Calculated properties

When CuAl5 (space group P4/mmm) is calculated with EAM (force field), the volume is 14.8 Å³ per atom.
We ran GGA-PBEsol on Cd5HgS3Se3 (space group Cm) and found that its volume is 26.6 Å³ per atom.